Simulation summary

| Crystal | Space group | System | Method | Result |
|---|---|---|---|---|
| BaSr2Ga2Si2 | - | (010) film, about 12 Å thick (on the ordered crystal's own axes), with Ca for the outermost Ba | PBEsol | mean nearest-neighbor separation 2.809 Å; height difference Δz between the highest and lowest atoms 9.815 Å; nearest-neighbour separation between a substitutional atom and the host film 3.069 Å |
| In4GaP4As | Imm2 | (100) surface, 8.2 Å film | HSEsol | electron affinity χ 3.8 eV |